Calculated properties

Q: What does HSE06 + spin-orbit coupling give for In0.75Ga0.25As/In0.0625Al0.9375Sb on GaSb(001)?
A: The electron barrier from the first layer into the second is 1.381 eV, the hole barrier from the first layer into the second is -0.172 eV, the computed first layer's gap is 0.194 eV and the computed second layer's gap is 1.402 eV.

Task: estimate the r²SCAN+rVV10 result for P4/nmm CuMnAs(100) on P-3m1 Ge2Sb2Te5(0001) (remark: this method failed a lab check: work of separation).
Answer: work of separation 0.87 J/m²